First-principles data

[HSE03] Ti4Ru(10-10) slab (No. 166), 7.7 Å thick film (remark: doubtful: it includes the strain energy of another functional's geometry): surface formation energy = 2.46 J/m^2
[MACE-MPA-0 (machine-learned potential)] Ca2SnBiO6 (No. 146), neutral native Ca interstitial, 30-atom supercell, elemental reference states: formation enthalpy = -3.08 eV
[r2SCAN] Ca3In4Ge2 (No. 157), neutral native Ge interstitial, 27-atom supercell, elemental reference states: formation enthalpy = 1.94 eV
[rev-vdW-DF2] NbMoSe2Te2 (No. 187): density of states N(E) averaged over approximately E_F ± 0.4 eV = 0.622 states/eV per atom
[PBEsol] La2YLuO6 (P21/c): E_f = -3.54 eV/atom
[mBJ] Mg2SiO4 (Fd-3m), Au substituting for Si, 1 in 8: calculated largest energy gap near the Fermi level = 3.672 eV, calculated highest occupied to lowest unoccupied eigenvalue gap = 2.234 eV [experiment: undoped Mg2SiO4 (forsterite, Pnma): band gap = 8.7 eV (300 K, normal-incidence specular reflectance)]
[r2SCAN] Ti5VC3 (No. 65), W-on-vanadium substitution, 1/4 substitution: length of lattice vector a = 7.109 Å, lattice parameter b = 20.93 Å, c = 3.096 Å, ⟨d⟩ from the doped site to its 3 NNs = 2.097 Å, per-atom volume change ΔV/V_0 = 0.388 %
[LDA] IrCo3Ni2(11-20) slab (No. 156), 5.1 Å thick film: electron work function = 4.68 eV